First-principles data

formula, symmetry, system, theory, remark, result, measured
Ba2CaRuO6, Fm-3m, "(110) surface plane, t_film = 8.8 Å", HISS, not the ground state, magnetization M 0.20 μB per atom, -
cadmium sulphide, P1, -, HSE06, -, calculated widest gap in the density of states around E_F 2.237 eV; calculated E_LUMO − E_HOMO 2.237 eV, CdS (hexagonal (greenockite)): band gap 2.42 eV (direct)
layered LiRhO2, R-3m, "(11-20) surface plane, t_film = 4.6 Å", r2SCAN, doubtful: the gap is so narrow that the bands may be crossed or inverted, calculated lowest direct bandgap 0.071 eV, -
SrCuGe, P-6m2, "Fe substituting for Cu, 1 in 8", r2SCAN+rVV10, doubtful, density of states within about 0.4 eV of the Fermi energy 0.485 states/eV per atom, -
Sc4Zn3Si, R-3m, "Si_Zn^{0} defect (next to 8 Sc and 6 Zn), supercell size: 32 atoms", PBEsol, -, density of states within about 0.4 eV of the Fermi energy 0.636 states/eV per atom, -
Pt8Zn4SiGe3, Cm, -, r2SCAN, -, density of states within about 0.4 eV of the Fermi energy 0.276 states/eV per atom; mixing enthalpy with respect to P21/m Pt2ZnSi and P21/m Pt2ZnGe 2.976 meV atom⁻¹, -
La8SnSb3Te4, R-3m, -, HSE06, -, density of states within about 0.4 eV of the Fermi energy 0.322 states/eV per atom, -
β-arsenic tritelluride, -, "two-dimensional structure, thickness 1 layer", LDA, -, electron affinity 4.41 eV, -
ScSbSeTe2, C2/m, "two-dimensional structure, thickness 1 layer", rVV10, -, directionally averaged hole effective mass (harmonic mean) 0.501 mₑ, -
HfNiGa, P-62m, "(10-10) surface plane, t_film = 5.9 Å", SG4, -, density of states within about 0.2 eV of the Fermi energy 1.032 states/eV per atom, -
tetragonal lanthanum vanadate, -, "K_V defect, 1 of 6 replaced", r2SCAN, -, cell length a 7.604 Å; lattice parameter c 6.689 Å; ⟨d⟩ from the doped site to its 4 NNs 2.306 Å; volumetric strain based on volume per atom 6.003 %, -
SrZnBiF, P4/nmm, "Se_Bi defect, 1 of 8 replaced", r2SCAN+D3(BJ)-ATM+SOC, -, calculated E_LUMO − E_HOMO 0.000 eV, -